Calculated properties

## ordered Mg0.75Cd0.25Te in No. 215, boron on the magnesium site, chemically ordered alloy
DD-RSH-CAM results
remark: spin-orbit coupling matters here, and is left out; this method missed its lab check
transition level above valence band (+1/-1): 2.69 eV
transition level below conduction band (+1/-1): 0.67 eV

## 4H-SiC, complex formed by vanadium on the silicon site and silicon on the carbon site, lowest-energy configuration for each charge state
DD-r²SCAN results
remark: not checked against measurements
transition level above valence band (+1/0): 1.51 eV
pressure coefficient of the transition level's height above the valence band (+1/0): 11 meV/GPa
pressure coefficient of the transition level's depth below the conduction band (+1/0): -8 meV/GPa

## hexagonal La2O3, chromium on the lanthanum site, total magnetic moment 4 μB for q = -1 and 5 μB for q = -2, metastable configuration at q = -1
HISS results
remark: one charge is never the lowest (negative U); the spin is unsure; this method missed its lab check
transition level above valence band (-1/-2): 5.04 eV
transition level below conduction band (-1/-2): 0.85 eV

## zircon (ZrSiO4), sodium on the silicon site
DD-RSH-CAM results
transition level above valence band (+3/+1): 2.08 eV
transition level below conduction band (+3/+1): 5.92 eV
transition level above valence band (+1/0): 2.66 eV
transition level below conduction band (+1/0): 5.33 eV

## Se_S substitution with a neighbouring V_S on the far side of free-standing 1L 2H-WS2
r²SCAN+rVV10 + SOC results
remark: such values missed their lab check
transition level above valence band (0/-1): 1.58 eV
transition level below conduction band (0/-1): 0.13 eV
transition level relative to the vacuum level (0/-1): -4.14 eV

## beta-Si3N4, vacancy–oxygen defect pair (V_N–O_N), 3-fold Si-coordinated N site (mean distance 1.73 Å) and 3-fold Si-coordinated N site (mean distance 1.74 Å), total magnetic moment 0 μB for q = +2 and 1 μB for q = +1, metastable configuration for q = +2
DD-r²SCAN results
remark: one charge is never the lowest (negative U); the pair isn't bound at some charges
transition level above valence band (+2/+1): 2.29 eV
transition level below conduction band (+2/+1): 4.66 eV

## rutile SnO2 in No. 136, aluminum on the tin site, spin magnetic moments of 1 and 0 μB in charge states 0 and -1, respectively
HISS results
remark: this method missed its lab check
transition level above valence band (0/-1): 1.42 eV
transition level below conduction band (0/-1): 2.63 eV

## in-plane N_Te–N_Te neighbour pair in unsupported monolayer 2H-MoTe2
rev-vdW-DF2 results
remark: such values missed their lab check
transition level above valence band (-1/-2): 1.39 eV
transition level below conduction band (-1/-2): -0.28 eV
transition level relative to the vacuum level (-1/-2): -3.69 eV

## rock-salt MgO, carbon on the oxygen site, spin magnetic moments of 0 and 1 μB in charge states +6 and +5, respectively
DD-r²SCAN results
remark: it has rearranged away from the named sites; one charge is never the lowest (negative U); an unsure charge correction
transition level above valence band (+6/+5): 1.03 eV
transition level below conduction band (+6/+5): 7.59 eV

## β-Ga2O3 in C2/m, Hf on Ga's site next to interstitial O, in its lowest form at each charge
DFT (r2SCAN) results
remark: not checked against measurements
transition level above valence band (+1/-1): 1.53 eV
pressure coefficient of the transition level's height above the valence band (+1/-1): 13 meV/GPa
pressure coefficient of the transition level's depth below the conduction band (+1/-1): 32 meV/GPa

## wurtzite ZnO, nickel on the zinc site, spin magnetic moments of 3 and 2 μB in charge states +1 and 0, respectively
hybrid DFT (HSE06) results
transition level above valence band (+1/0): 1.03 eV
transition level below conduction band (+1/0): 1.51 eV
experiment: ZnO (P63mc): defect level below the conduction band 0.036 eV (single crystal, for Ni, donor, Ni 7.0e17 cm-3, Hall effect vs temperature)

## LiNbO3-type LiTaO3, platinum on the lithium site
hybrid DFT (HSE06) results
remark: spin-orbit coupling matters here, and is left out; less sure for a partly filled d or f shell; a charge may not be stable; an unsure finite-size correction; the carriers may be the host's own; the host's gap is unsure
transition level above valence band (+6/+5): 0.20 eV
transition level below conduction band (+6/+5): 5.23 eV

## zinc-blende GaP in F-43m, Ce on Ga's site
DD-RSH-CAM results
remark: less sure for a partly filled d or f shell; not checked against measurements
transition level above valence band (+1/0): 0.37 eV
transition level below conduction band (+1/0): 1.94 eV

## α-Al2O3 in No. 167, rhenium on the aluminum site, lowest-energy configuration for each charge state
hybrid DFT (HSE06) results
remark: not checked against measurements
transition level above valence band (0/-1): 6.05 eV
pressure coefficient of the transition level's height above the valence band (0/-1): 10 meV/GPa
pressure coefficient of the transition level's depth below the conduction band (0/-1): 41 meV/GPa

## ordered Mg0.5Zn0.5O in No. 26, iridium on the magnesium site, chemically ordered alloy
DD-RSH-CAM results
remark: spin-orbit coupling matters here, and is left out; less sure for a partly filled d or f shell; the host's gap may be too wide
transition level above valence band (+3/+2): 2.17 eV
transition level below conduction band (+3/+2): 3.56 eV
transition level above valence band (+2/+1): 2.72 eV
transition level below conduction band (+2/+1): 3.01 eV
transition level above valence band (+1/0): 3.58 eV
transition level below conduction band (+1/0): 2.16 eV

## Zn on S's site in free-standing monolayer 2H-MoS2
dielectric-dependent range-separated hybrid r²SCAN results
remark: such values missed their lab check
transition level above valence band (+1/0): 0.71 eV
transition level below conduction band (+1/0): 2.04 eV
transition level relative to the vacuum level (+1/0): -5.95 eV
transition level above valence band (0/-1): 2.06 eV
transition level below conduction band (0/-1): 0.69 eV
transition level relative to the vacuum level (0/-1): -4.60 eV